Computed values

Q: What does r2SCAN+rVV10 give for bis(cyclopentadienyl)ruthenium adsorbed on a full inhibitor layer of ethanol (bound by EtOH → C2H5O* + ½ H2; 5.7 per nm²) on clean ruthenium (0001) surface (1.57 nm² of surface per supercell)?
A: The shortest distance from the molecule's H to an inhibitor's H is 2.16 Å, the height of the precursor's Ru above the undisturbed layer's top heavy atom is 2.8 Å and the net Bader charge of the adsorbed molecule is 0.00 e.

Q: What does r2SCAN+rVV10 give for tetrakis(ethylmethylamido)hafnium adsorbed on a full inhibitor layer of butanethiol (bound by BuSH → C4H9S* + ½ H2; 6.1 per nm²) on clean tungsten (110) surface (1.48 nm² of surface per supercell)?
A: The shortest distance from the molecule's H to an inhibitor's H is 2.22 Å, the height of the precursor's Hf above the undisturbed layer's top heavy atom is 4.6 Å and the net Bader charge of the adsorbed molecule is 0.01 e.

Task: estimate the r2SCAN+rVV10 result for (ethylcyclopentadienyl)(pyrrolyl)ruthenium adsorbed on a full inhibitor layer of (dimethylamino)trimethylsilane (bound by SiMe3(NMe2) + H* → SiC3H9* + C2H7N; 2.8 per nm²) on amorphous SiO2 with 4.1 OH per nm² (1.45 nm² cell) (remark: one patch of a glass that a learned potential made; the slab has a lower form).
Answer: shortest distance from the molecule's H to an inhibitor's H 2.14 Å, height of the precursor's Ru above the undisturbed layer's top heavy atom 1.4 Å and net Bader charge of the adsorbed molecule 0.00 e

Task: estimate the r2SCAN+rVV10 result for bis(N,N'-diisopropylacetamidinato)manganese adsorbed on a full inhibitor layer of aniline (bound by aniline → C6H6N* + ½ H2; 4.5 per nm²) on TiN(100) (clean surface) (1.78 nm² of surface per supercell).
Answer: shortest distance from the molecule's H to an inhibitor's H 2.13 Å, height of the precursor's Mn above the undisturbed layer's top heavy atom 4.3 Å and net Bader charge of the adsorbed molecule -0.01 e

Task: estimate the r2SCAN+rVV10 result for tricarbonyl(1,3-cyclohexadiene)ruthenium adsorbed on a full inhibitor layer of acetic acid (bound by AcOH → C2H3O2* + ½ H2; 6.7 per nm²) on clean copper (111) surface (1.48 nm² of surface per supercell).
Answer: shortest distance from the molecule's H to an inhibitor's H 2.22 Å, height of the precursor's Ru above the undisturbed layer's top heavy atom 3.9 Å and net Bader charge of the adsorbed molecule -0.01 e

Q: What does r2SCAN+rVV10 give for tetrakis(dimethylamido)hafnium adsorbed on a full inhibitor layer of butanethiol (bound by BuSH → C4H9S* + ½ H2; 6.5 per nm²) on NiAl(110) (clean surface) (0.92 nm² of surface per supercell) (remark: crowded by its periodic images)?
A: The shortest distance from the molecule's H to an inhibitor's H is 2.12 Å, the height of the precursor's Hf above the undisturbed layer's top heavy atom is 4.0 Å and the net Bader charge of the adsorbed molecule is 0.01 e.

Task: estimate the r2SCAN+rVV10 result for tricarbonyl(trimethylenemethane)ruthenium adsorbed on a full inhibitor layer of (dimethylamino)trimethylsilane (bound by SiMe3(NMe2) + H* → SiC3H9* + C2H7N; 2.3 per nm²) on hydroxylated rutile SnO₂ (110) slab with 4.7 terminal OH/nm² and 4.7 bridging OH/nm² (1.29 nm² of surface per supercell) (remark: sensitive to the slab's thickness).
Answer: shortest distance from the molecule's H to an inhibitor's H 2.28 Å, height of the precursor's Ru above the undisturbed layer's top heavy atom 3.6 Å and net Bader charge of the adsorbed molecule -0.01 e

Q: What does r2SCAN+rVV10 give for bis(ethylcyclopentadienyl)ruthenium adsorbed on a full inhibitor layer of butanethiol (bound by BuSH → C4H9S* + H*; 4.4 per nm²) on clean NiSi(010) (Pnma setting, b the shortest axis) (1.13 nm² of surface per supercell) (remark: the slab has a lower form)?
A: The shortest distance from the molecule's H to an inhibitor's H is 2.16 Å, the height of the precursor's Ru above the undisturbed layer's top heavy atom is 1.4 Å and the net Bader charge of the adsorbed molecule is 0.01 e.